Formula  Space group  System  Functional  Result
rhombohedral CdLa$_2$PbO$_6$  R3  -  LDA  mean electron effective mass 0.54 m_e
monoclinic Nb$_6$V$_4$CrFe  C2/m  -  PET-OMat-S (machine-learned potential)  transverse speed of sound in a polycrystal 1.684 km/s; elastic Debye temperature 229.1 K
ScZr2N3  P-3m1  on the lattice of YZr2N3  HSE06  calculated band gap 0.00 eV
trigonal CsLiZn$_2$P$_2$  P-3m1  -  HSEsol  calculated band gap 1.68 eV